compound & case & functional & remark & result \\
\hline
gaseous Zr(NHMe)(NMe2)3 & name: tris(dimethylamido)(methylamido)zirconium & r2SCAN-D4//ωB97X-D3(BJ) & not checked against measurements; the ion is at best metastable & electron affinity (adiabatic) -0.30 eV; vertical photodetachment energy of the anion 0.44 eV \\
gaseous Sn(OH)(iPr-amd) & name: (N,N'-diisopropylacetamidinato)(hydroxo)tin & B2GP-PLYP-D3(BJ)//ωB97X-D3(BJ) & not checked against measurements; the ion is at best metastable; a dipole-bound anion wouldn't show in this basis & electron affinity (adiabatic) -0.07 eV \\
gaseous Mo(CO)5(PMe3) & name: pentacarbonyl(trimethylphosphine)molybdenum & PBE0-D3(BJ)//ωB97X-D3(BJ) & not checked against measurements & adiabatic electron affinity EA_ad (anion fragments into a weakly bound complex) 0.22 eV; anion VDE (anion is a weakly bound complex of fragments) 2.29 eV \\
gaseous Cu(nacnac)(CNMe) & name: (N,N'-dimethyl-2,4-pentanediiminato)(methyl isocyanide)copper & B2GP-PLYP-D3(BJ)//ωB97X-D3(BJ) & not checked against measurements; the ion is at best metastable; a dipole-bound anion wouldn't show in this basis & electron affinity (adiabatic) -0.32 eV \\